Computed values

| crystal | symmetry | theory | sizes of spin moments (with spin-orbit coupling, Pa) [μB] | net spin moment (with spin-orbit coupling) [μB per formula unit] |
|---|---|---|---|---|
| rhombohedral PaSc₃Rb₄Se₈ | R3̄m, #166 | r2SCAN+rVV10 | 0.98 | 1.62 |